DFT results

With Stillinger-Weber (force field), we obtain for Hg5S3Te2 (space group I-4m2) a volume of 28.2 Å³/atom.

When unstrained CoSi (B20, P213) is measured, the density is 6.5 g/cm³. With DFT (r2SCAN), we obtain for B2 CoSi (-0.75% (001) biaxial strain) a crystal density of 6.905 g cm⁻³, an avg. NN distance r_NN of 2.387 Å, a distance from cobalt to the closest atom in its first coordination shell of 2.387 Å, a longest Co–X distance (X = first-shell neighbor) of 2.387 Å and an out-of-plane strain ε_⊥ for the (001) orientation of 0.720 %.

With DFT (r2SCAN), we obtain for Ti2GaS (space group R3m) a formation enthalpy of -0.93 eV per atom.

With PET-OMAD-S (machine-learned potential), we obtain for PbSi5 (space group C2/m) (+1.2% (001) biaxial strain) an energy relative to the unstrained structure of 2.797 meV/atom and an average in-plane normal stress (+ tensile, − compressive) of 1.635 GPa.

Calculations on MgMoF6 (space group R-3) with hybrid DFT (HSE06) yield a net spin moment of 0.25 Bohr magnetons per atom.

With PET-OMat-S (machine-learned potential), we obtain for chalcopyrite AgAlSe2 (space group I-42d) (+1% uniaxial strain along [001]) a lowest zone-center optical phonon frequency (negative if imaginary) of 27.60 1/cm.

With DFT (r2SCAN), we obtain for TiHfAu (space group P-3m1) (at the lattice parameters of TiNbAu) an avg. NN distance r_NN of 2.740 Å and an average Hf-site bond length (14 nearest neighbors) of 2.983 Å.

With SCAN, we obtain for In2GaTe3 (space group P-3m1) (remark: doubtful: it includes the strain energy of another functional's geometry) a formation enthalpy of -0.27 eV per atom.

With DFT (PBEsol), we obtain for MgCd3Zn2Se6 (space group P3m1) (+0.8% (11-20) biaxial strain) a lowest zone-center optical phonon frequency (negative if imaginary) of 22.45 1/cm.

Calculations on La4Pt4Sb3As (space group Imm2) with hybrid DFT (HSE06) (remark: doubtful: the cell and its end members may not have kept one structure) yield a ΔE_mix vs. P63/mmc LaPtAs and P63/mmc LaPtSb of 9.268 meV/atom.

With PET-OMat-S (machine-learned potential), we obtain for Al5P2As3 (space group I-4m2) a G_H of 41.74 GPa, a Hill-averaged Young's modulus of 105.1 GPa, an elastic tensor component C11 of 136.4 GPa, an elastic tensor component C12 of 28.26 GPa, an elastic tensor component C13 of 53.70 GPa and an elastic tensor component C33 of 111.0 GPa.

With DFT-LDA, we obtain for RbLaO2 (space group P63/mmc) (remark: doubtful: it includes the strain energy of another functional's geometry) a formation enthalpy of -2.93 eV per atom.

With r2SCAN+D3(BJ), we obtain for CdI2-type HfSe2 a volume of 25.1 Å³/atom.

With hybrid DFT (HSE06), we obtain for Lu4Se3O4 (space group Amm2) a volume of 17.2 Å³/atom.

With mBEEF, we obtain for BaIr2O6 (space group P-31m) a DOS within ~0.4 eV of E_F of 0.481 states/eV per atom.

With r2SCAN+SOC, we obtain for BaSr2In (space group I4/mmm) a DOS within ~0.2 eV of E_F of 0.818 states/eV per atom.

Calculations on FrCs3Cl4 (space group Cmmm) with HSEsol yield an effective mass of electrons of 0.39 m₀.

Calculations on Y4S5Te (space group C2/m) with DFT (PBEsol) yield a formation enthalpy of -1.92 eV per atom.

With HLE17, we obtain for Ga3AlN3P (space group R3m) an effective mass of electrons of 0.16 m₀.

With hybrid DFT (HSE06), we obtain for Cd2Mg2SeTe3 (space group P3m1) (+4.5% shear deformation between [1-100] and [11-20]) a theoretical direct band gap of 1.908 eV.

Calculations on NiPt3Al8 (space group Pm-3m) with hybrid DFT (HSE06) yield a volume of 16.6 Å³/atom.

Experiment gives unstrained PbSe (rocksalt, Fm-3m) a smallest direct gap of 0.29 eV (300 K). Calculations on rock-salt PbSe (space group Fm-3m) (+1.8% shear deformation between [001] and [110]) with hybrid DFT (HSE06) yield a theoretical direct band gap of 0.775 eV, an energy relative to the unstrained structure of 0.565 meV/atom and a τ of 0.342 GPa.

Calculations on Y2Au2Te (space group P-6m2) with HSEsol yield a volume of 25.9 Å³/atom.

Calculations on CS2 (space group Cmce) (at 6 GPa) with PET-OMAD-S+D3(BJ) (machine-learned potential) yield a volume of 17.1 Å³/atom.

Calculations on CuVO3 (space group Cmcm) with MVS yield a DOS within ~0.2 eV of E_F of 0.240 states/eV per atom.

With EAM (force field), we obtain for Mg5Co (space group P4/mmm) (remark: doubtful: it relaxed to a cell whose proportions differ from the given one's by over 8%) a volume of 20.7 Å³/atom.

Calculations on ZnCdSe2 (space group P3m1) (1/1 superlattice) with Stillinger-Weber (force field) yield a volume of 25.1 Å³/atom.

With DFT (r2SCAN), we obtain for Ti3In (space group I4/mmm) (+1% uniaxial strain along [001]) (remark: without LO-TO splitting) a maximum zone-center phonon frequency (no LO-TO splitting) of 272 1/cm.

With PET-OMAD-S (machine-learned potential), we obtain for Hf2CSi (space group P63/mmc) a formation enthalpy of -0.87 eV per atom.

Calculations on LiCu6In (space group P-6m2) with DFT (r2SCAN) yield a ρ(300 K) of 5.7 μΩ cm.

With DFT (r2SCAN), we obtain for LiTiPdAl (space group F-43m) a formation enthalpy of -0.62 eV per atom.

Calculations on Ca2GeSe4 (space group Ama2) (on the lattice of Sr2GeSe4) with DFT (r2SCAN) yield a lowest zone-center optical phonon frequency (negative if imaginary) of -34.64 1/cm, a mean electronic dielectric constant ε_∞ of 5.429 and a static refractive index n(0) averaged over directions of 2.330.